Computed values

Within r2SCAN, Fe-doped Pbcn HfO₂ (12.5 cat.% Fe) with compensating O vacancies on 3.12% of O sites (fully relaxed, single Hf₂₈Fe₄O₆₂ SQS) (remark: not checked against measurements) is found to have a shortest edge of the pseudocubic cell of 4.891 Å, a middle edge of the pseudocubic cell of 5.202 Å and a longest edge of the pseudocubic cell of 5.686 Å. The reaction O-[C4H12NSi]* + Ru(EtCp)2 → O-Ru(EtCp)* + [C4H12NSi]EtCp (Ru(EtCp)2 = bis(ethylcyclopentadienyl)ruthenium) at a full inhibitor layer of bis(dimethylamino)dimethylsilane (bound by SiMe2(NMe2)2 + H* → SiC4H12N* + C2H7N; 1.4 per nm²), less one molecule per cell, on Cu2O(100) with 5.6 bridging OH per nm² (a model of copper's native oxide) (1.43 nm² cell, gas at 10 Pa) was studied in transition-state theory on r2SCAN+rVV10 (remark: not checked against measurements; from a constrained structure, not a true saddle; with estimated vibrations), where its log10 of the prefactor of the reaction from the adsorbed state in s⁻¹ (250 °C) equals 13.6 and its log10 of the rate constant of the reaction from the adsorbed state in s⁻¹ (250 °C) equals -30.8. Within RPBE//rev-vdW-DF2, Si2Cl6 adsorbed on Si-terminated NbSi2(10-12) (remark: the same calculation in rev-vdW-DF2 missed its lab check) is found to have an adsorption energy (negative if bound) of 0.43 eV and a formation energy (against HCl(g), SiH4(g) and H2(g)) of -3.58 eV. Within transition-state theory on RPBE//r2SCAN+rVV10, the reaction AsH3(g) → AsH2* + H* (dissociative adsorption) at the two atoms of one dimer (bare Ge and bare Ge) on clean strained Ge(001)-(2×1), ε_∥ = −3.0% (surface supercell of 2.41 nm²) (remark: r2SCAN+rVV10 missed its lab check on barriers) is found to have a log10 of the rate of crossing the barrier in s⁻¹ (from the gas at 1 Torr, per free site, 300 °C) of -3.1, a log10 of the rate of crossing the barrier in s⁻¹ (from the gas at 1 Torr, per free site, 400 °C) of -2.3 and a log10 of the rate of crossing the barrier in s⁻¹ (from the gas at 1 Torr, per free site, 500 °C) of -1.7. Within scalar-relativistic PBE0, an isolated system of one neutral tin atom and one neutral iridium atom (lowest electronic state found, head-on collision, vs. center-of-mass energy) (remark: not checked against measurements; lacks spin-orbit coupling, which matters here) is found to have a distance of closest approach (at 1 eV) of 1.909 Å, a distance of closest approach (at 3 eV) of 1.850 Å, a distance of closest approach (at 10 eV) of 1.710 Å, a distance of closest approach (at 30 eV) of 1.511 Å, a distance of closest approach (at 100 eV) of 1.251 Å and a distance of closest approach (at 300 eV) of 1.001 Å. Within harmonic transition-state theory on RPBE//rev-vdW-DF2, the transfer of one chlorine atom from adsorbed Al(CH₃CH(CH₂)CH₃)Cl₂ to the Al/Ni-terminated NiAl(110) surface leaving adsorbed Al(CH₃CH(CH₂)CH₃)Cl is found to have a log10 of the forward rate constant in s⁻¹ (200 °C) of 8.6, a log10 of the forward rate constant in s⁻¹ (300 °C) of 9.4, a log10 of the forward rate constant in s⁻¹ (400 °C) of 10.0, a log10 of the backward rate constant in s⁻¹ (300 °C, per site at unit coverages) of 11.4 and a log10 of the reaction probability per collision from the gas (300 °C) of -5.3. Within RPBE on rescaled PBEsol geometries, the step along [-12-10] (that of faces tilted towards (0001)) on the (10-11) surface of Ru (P63/mmc) (unreconstructed, terrace ending in a close pair of planes, one layer high, from the vicinal (10-12) surface with terraces 6.0 Å wide, lowest-energy edge termination in PBEsol, whose least coordinated atom is Ru with 7 neighbours) (remark: such dipoles came out smaller than the few measured ones) is found to have a step dipole moment per period (positive if it lowers the work function) of 0.153 D. Within HSE06-D3(BJ)//r2SCAN+rVV10, the reaction N2H4(g) → N2H3* + H* (dissociative adsorption; N2H3 goes to the Ga rest atom and H to the Ga adatom) at an adatom and the nearest rest atom (bare Ga and bare Ga) on clean GaN(0001)-2×2 with Ga adatoms (1.05 nm² cell) (remark: not checked against measurements) is found to have an adsorption energy before reaction (negative if bound) of -1.90 eV and a reaction energy (from the separated reactants to the product) of -1.35 eV. Within PBEsol, a lone iridium adatom on monolayer MoSe₂ (no reaction with the surface) (remark: the same calculation in r2SCAN+rVV10 missed its lab check; rests on an intact structure that is metastable against reacting with the surface) is found to have a binding energy against the free atom (positive if bound) of 3.75 eV. Within r2SCAN-D4//rev-vdW-DF2, the sublimation 1/2 Cu2(C10H22N3)2(s) → CuC10H22N3(g) (C10H22N3 has SMILES CC(C)N=C([N-]C(C)C)NC(C)C) (molecular crystal in the C2/c structure, primitive cell of 2 formula units) (remark: the same calculation in rev-vdW-DF2 missed its lab check on differences between like compounds) is found to have a static sublimation energy (no vibrations) of 306.2 kJ/mol and a sublimation enthalpy at 298 K (estimated as the static energy minus 2RT) of 301.3 kJ/mol. Within transition-state theory with Eckart tunneling on r2SCAN-D4//ωB97X-D3(BJ), the gas-phase silylation Ir(Me-amd)(CO)2 + SiH4 → Ir(SiH3)(CO)2 + HMe-amd (HMe-amd: N,N'-dimethylacetamidine, Me-amd: N,N'-dimethylacetamidinate) (remark: not checked against measurements) is found to have a log10 of the rate constant in cm³ molecule⁻¹ s⁻¹ (100 °C, high-pressure limit) of -23.1, a log10 of the rate constant in cm³ molecule⁻¹ s⁻¹ (200 °C, high-pressure limit) of -19.6, a log10 of the rate constant in cm³ molecule⁻¹ s⁻¹ (300 °C, high-pressure limit) of -17.8 and a log10 of the rate constant in cm³ molecule⁻¹ s⁻¹ (400 °C, high-pressure limit) of -17.1. Within ωB97M-V//ωB97X-D3(BJ), the gas-phase dissociation SnH(OMe)3⁻ → SnH(OMe)2⁻ + OCH3 (remark: not checked against measurements) is found to have a dissociation energy at 0 K of 1.33 eV.